At the MACE-MPA-0 (machine-learned potential) level, substitutional antimony on the scandium site in NiAs-type ScTe (1 in 18) shows a ΔE_sub of 3.17 eV.
According to r²SCAN, substitutional indium on the titanium site in ramsdellite-type TiO2 (1 in 8) has a net μ_spin per cell of 0.971 Bohr magnetons and a highest spin moment of any atom of 0.150 Bohr magnetons.
At the r²SCAN level, the (001) surface plane of RbAuCdS2 (space group Pcca, #54) (13.9 Å film) shows an electron affinity of 2.98 eV.
According to PBEsol, substitutional fluorine on the oxygen site (site 5 of 5) in U3H2O10 (space group P-1, #2) (1 in 20) has an a of 5.477 Å, a b lattice parameter of 5.929 Å, a c-axis length of 7.371 Å, an average distance from the impurity site to its closest neighbour of 2.156 Å and a per-atom volume change ΔV/V_0 of 1.076 %.
According to optB88-vdW, ZrPt2Si2 (space group P4/nmm, #129) has a DOS near E_F (about ±0.4 eV) of 0.429 states/eV per atom.
At the r²SCAN level, the (010) surface plane of Y3Sc7 (space group C2/m, #12) (7.0 Å film) shows an avg. NN distance r_NN of 3.172 Å, a film thickness (nucleus to nucleus) of 4.905 Å and a min. internuclear distance of 3.021 Å.
At the GW (G0W0@r2SCAN) level, a neutral oxygen vacancy (site 3 of 3) in Ga2O3 (space group R3m, #160) (35-atom cell) shows a calculated HOMO-LUMO energy gap ΔE_HL of 2.077 eV.
At the WC level, SrCa2Cr3Ni3P6 (space group F222, #22) (remark: doubtful: it includes the strain energy of another functional's geometry) shows a ΔE_f of -0.82 eV/atom.
According to PET-OMat-S (machine-learned potential), PtCu6 (space group I4/mmm, #139) has a C44 of 91.41 GPa, a VRH Poisson's ratio of 0.357, a polycrystalline P-wave velocity of 4.464 km s⁻¹, an isotropic aggregate V_S of 2.106 km s⁻¹ and a θ_D from elastic constants of 304.6 K.
At the LDA level, a 2D sheet of FeTaTe3 (space group P2_1/m, #11) (1 layer) shows a net magnetic moment μ of 0.35 μB/atom.
At the PBEsol level, Zr3TiCu2Au6 (space group I4mm, #107) shows a net magnetic moment μ of 0.06 μB/atom.
At the r2SCAN+SOC level, Hf2NbVN4 (space group Cm, #8) shows a DOS near E_F (about ±0.4 eV) of 0.248 states/eV per atom.
According to MACE-MPA-0 (machine-learned potential), Zr3Ti3GaSb2 (space group P-62m, #189) has a C44 of 87.02 GPa, a VRH Poisson's ratio of 0.277, a polycrystalline P-wave velocity of 5.434 km s⁻¹, an isotropic aggregate V_S of 3.016 km s⁻¹ and a θ_D from elastic constants of 368.8 K.
According to HSE06, S substituting for O (next to 2 Fe and 2 Ti) in FeTi2O5 (space group P-1) (1 in 20) (remark: doubtful: it includes the strain energy of another functional's geometry) has a ΔE_sub of 3.65 eV.
According to MS1, a (010) slab of RuSnSe (about 9 Å thick (on the ordered crystal's own axes), with S for the outermost Se) has an electron work function of 4.45 eV.
At the HISS level, the (11-20) surface plane of Zr3N4 (space group R-3m, #166) (3.4 Å film) shows a VBM depth below vacuum of 5.01 eV.
According to vdW-DF-cx, TiTaSb (space group I4/mmm) has a DOS near E_F (about ±0.2 eV) of 0.630 states/eV per atom.
According to LDA, a 2D sheet of Sn2TeS6 (space group P-31m, #162) (4 layers) has a calculated minimum direct band gap of 1.547 eV.
According to PBEsol, a neutral gallium vacancy in LaCu3Ga4 (space group P4/mmm, #123) (32-atom cell) has a DOS near E_F (about ±0.4 eV) of 0.453 states/eV per atom.
According to N12, a neutral gold-on-magnesium antisite (11-fold site) in Mg4Au2Zn (space group R-3m, #166) (28-atom cell) has a DOS near E_F (about ±0.4 eV) of 0.307 states/eV per atom.
According to PET-OMat-S+D3(BJ) (machine-learned potential), a neutral calcium vacancy in K3CaHP2O8 (space group C2/m, #12) (60-atom cell, from the pure elements) has an E_form of 9.65 eV.
At the SevenNet-l3i5 (machine-learned potential) level, TlHgCl3 (space group Pnma) shows an atomic volume of 32.1 Å3/atom.
At the WC level, the (110) surface plane of FePt4Ni4 (space group I4/mmm, #139) (11.1 Å film) shows a DOS near E_F (about ±0.2 eV) of 1.047 states/eV per atom, a degree of spin polarisation around E_F of -48.62 % and a highest spin moment of any atom of 2.970 Bohr magnetons.
At the PBEsol+D3(BJ) level, a neutral hydrogen interstitial defect in Al3P2As (space group P3m1, #156) (24-atom cell) shows a calculated widest band gap in the vicinity of the Fermi level of 0.763 eV and a calculated HOMO-LUMO energy gap ΔE_HL of 0.000 eV.
At the WC level, substitutional germanium on the lithium site (site 1 of 3) in Li7TaO6 (space group R3, #146) (1 in 14) shows a net μ_spin per cell of 1 Bohr magnetons and a highest spin moment of any atom of 0.631 Bohr magnetons.
At the PBEsol level, the (010) surface plane of ScTi2N3 (space group Immm, #71) (8.6 Å film) shows a DOS near E_F (about ±0.2 eV) of 0.328 states/eV per atom.
At the r²SCAN level, Sc substituting for La in a sheet of LaTlI (1 in 8) (remark: doubtful: a reported test of magnetic order or of stability may not show what is said of it) shows a ΔE_sub of 1.41 eV.
According to r2SCAN+SOC, Ir2Al3 (space group P-3m1) has a DOS near E_F (about ±0.4 eV) of 0.459 states/eV per atom.
At the SevenNet-l3i5 (machine-learned potential) level, In2Al2N3P (space group P3m1, #156) shows an atomic volume of 14.7 Å3/atom.
According to r2SCAN+rVV10, the (110) surface plane of HfTiMnRh (space group P4mm, #99) (8.7 Å film) (remark: doubtful) has a net magnetic moment μ of 0.32 μB/atom.
At the PBEsol level, SnSi4C2Ge3 (space group Imm2, #44) (remark: without LO-TO splitting) shows an ω_max(Γ) of 707 1/cm.
At the HSE06 level, the (100) surface plane of CuIn2AsSe2 (space group I-4m2, #119) (8.4 Å film) shows an electron affinity of 4.38 eV.